Mn3Co6Ga2Sb (P-3m1) was studied in DFT (PBEsol), where its electronic density of states near the Fermi level (within about 0.4 eV) equals 0.522 states/eV per atom and its largest local magnetic moment (spin contribution) equals 3.053 μB.